{"formula": "LaFeSi3(100) surface", "sg": "I4mm", "case": "8.3 Å thin film", "xc": "PET-OMat-S (machine-learned potential)", "surface energy [J m⁻²]": 1.2}
{"formula": "titanium orthosilicate (TiSiO4)", "sg": "P21/c", "xc": "HSE06", "calculated bandgap energy [eV]": 3.2}
{"formula": "B2 iron monosilicide", "case": "silver dopant on an iron site (Ag_Fe), dopant: Ag, 12.5%", "xc": "HISS", "spin polarisation in the vicinity of the Fermi level [%]": -25.84, "net magnetic moment of the simulation cell (spin only) [Bohr magnetons]": 11.43, "highest spin moment of any atom [Bohr magnetons]": 2.084}
{"formula": "Ba2O(100) surface", "sg": "P4/nmm", "case": "5.1 Å thin film", "xc": "PET-MAD-S 1.6 (machine-learned potential)", "surface energy [J m⁻²]": 0.2}
{"formula": "LN-type zinc metastannate", "case": "sodium dopant on a tin site (Na_Sn), dopant: Na, 12.5%", "xc": "HSE06", "remark": "doubtful: the cell isn't fully relaxed", "calculated largest spacing between adjacent energy levels near the Fermi level [eV]": 1.484, "calculated E_gap (HOMO-LUMO) [eV]": 1.484, "net magnetic moment of the simulation cell (spin only) [Bohr magnetons]": 3, "highest spin moment of any atom [Bohr magnetons]": 0.787, "measured": "undoped ZnSnO3 (R3c): band gap 3.4 eV"}
{"formula": "Zr3SiO(100) surface", "sg": "Cmcm", "case": "5.2 Å thin film", "xc": "PBEsol", "surface energy [J m⁻²]": 2.1}
{"formula": "In6AlGaAs6P2", "sg": "I4/mmm", "xc": "HSE06", "remark": "doubtful: it includes the strain energy of another functional's geometry", "heat of formation [eV per atom]": -0.1}
{"formula": "Co4Ni3", "sg": "Immm", "case": "(110) surface, 8.0 Å film", "xc": "PBEsol", "surface energy [J m⁻²]": 2.5}
{"formula": "FePd4Co2Pt2", "sg": "C2/m", "xc": "MACE-MPA-0 (machine-learned potential)", "speed of sound (shear waves, polycrystal) [km/s]": 2.424, "Debye temperature ΘD from the average sound velocity [K]": 332.9}
{"formula": "Pd7Au3", "sg": "C2/m", "xc": "MACE-MPA-0 (machine-learned potential)", "bulk modulus B [GPa]": 144}
{"formula": "La2AsSe(110) surface", "sg": "P4/mmm", "case": "15.2 Å thin film", "xc": "HISS", "remark": "doubtful", "density of states within about 0.2 eV of the Fermi energy [states/eV per atom]": 0.335}
{"formula": "Sc2InN3(010) surface", "sg": "Pmmn", "case": "6.8 Å thin film", "xc": "PBEsol", "conduction band minimum below the vacuum level [eV]": 2.9}
{"formula": "BaSrPtO3", "sg": "C2/m", "xc": "AM05", "remark": "doubtful: the gap is so narrow that the bands may be inverted", "me* [m_e]": 0.39}
{"formula": "mercury selenide (HgSe)", "sg": "Pnma", "case": "2D slab, 1 ML", "xc": "r2SCAN+D3(BJ)", "remark": "doubtful: it relaxed to a cell whose proportions differ from the given one's by over 8%", "ionization energy [eV]": 5.4, "measured": "HgSe (F-43m): ionisation energy 5.8 eV (photoelectric threshold)"}
{"formula": "beryllium nitride (Be3N2)", "case": "thin (10-10)-oriented layer, thickness ≈ 7 Å, Mn substituted for the outermost Be", "xc": "r2SCAN", "highest spin moment of any atom [Bohr magnetons]": 3.877}
{"formula": "Ta2Pd3", "sg": "I4/mmm", "case": "vanadium dopant on a tantalum site, 1 out of 10", "xc": "r2SCAN+SOC", "density of states within about 0.4 eV of the Fermi energy [states/eV per atom]": 0.690}
{"formula": "UFe2CSi(100) surface", "sg": "Cmcm", "case": "3.7 Å thin film", "xc": "PBEsol", "density of states within about 0.2 eV of the Fermi energy [states/eV per atom]": 0.953, "highest spin moment of any atom [Bohr magnetons]": 0.000}
{"formula": "beta-lithium hexafluorovanadate(III)", "case": "neutral lithium vacancy defect (Va_Li) (site 5 of 5), 60-atom supercell, elemental reference states", "xc": "PBEsol", "formation energy E_f [eV]": 2.7}
{"formula": "PbSnS2", "sg": "C2/m", "xc": "HSE06", "calculated E_gap (HOMO-LUMO) [eV]": 0.179}
{"formula": "Fe2Pd7(001) surface", "sg": "Fmmm", "case": "11.6 Å thin film", "xc": "HSEsol", "calculated bandgap energy [eV]": 0.0}
{"formula": "Cu3Pd3Au6In4", "sg": "Fmmm", "xc": "BLYP", "remark": "doubtful: it includes the strain energy of another functional's geometry", "heat of formation [eV per atom]": -0.1}
{"formula": "Cu2HgGeS3Te", "sg": "Cm", "case": "(010) surface, 7.9 Å film", "xc": "PBEsol", "surface energy [J m⁻²]": 0.4}
{"formula": "RhCu8(110) surface", "sg": "I4/mmm", "case": "5.4 Å thin film", "xc": "LDA", "density of states within about 0.2 eV of the Fermi energy [states/eV per atom]": 0.427}
{"formula": "ScZr4Cu", "sg": "P4/mmm", "case": "(110) surface, 4.5 Å film", "xc": "PET-OMat-S (machine-learned potential)", "surface energy [J m⁻²]": 1.2}
{"formula": "NbRu3Co2Al4", "sg": "P4mm", "xc": "BEEF-vdW", "remark": "doubtful: it includes the strain energy of another functional's geometry", "heat of formation [eV per atom]": -0.6}
{"formula": "Rb2As3", "sg": "Fmmm", "case": "neutral rubidium vacancy defect (v_Rb) (10-fold site), calculated in a cell of 30 atoms", "xc": "PBEsol", "remark": "doubtful", "net magnetic moment of the simulation cell (spin only) [Bohr magnetons]": 0.276, "highest spin moment of any atom [Bohr magnetons]": 0.021}
{"formula": "Ti2PtAl3(010) surface", "sg": "Cmmm", "case": "12.0 Å thin film", "xc": "r2SCAN+SOC", "E_vac − EF [eV]": 4.1}
{"formula": "SnPtS3Te", "sg": "P3m1", "case": "phosphorus dopant on a sulfur site (P_S) (site 2 of 3), 1 out of 12", "xc": "revTPSS", "density of states within about 0.4 eV of the Fermi energy [states/eV per atom]": 0.321}
{"formula": "CuGeAsS", "sg": "R3m", "case": "P substituting for As, 6.25% P", "xc": "PBEsol", "density of states within about 0.4 eV of the Fermi energy [states/eV per atom]": 0.119}
{"formula": "Ti3N", "sg": "R-3c", "xc": "PET-MAD-S 1.6 (machine-learned potential)", "mean atomic volume [Å³/atom]": 14}
{"formula": "L1₁-ordered PtCu", "xc": "rev-vdW-DF2", "density of states within about 0.4 eV of the Fermi energy [states/eV per atom]": 0.575}
{"formula": "MoW3Os2Te8", "sg": "P1", "xc": "mBEEF", "remark": "doubtful: it includes the strain energy of another functional's geometry", "heat of formation [eV per atom]": -0.2}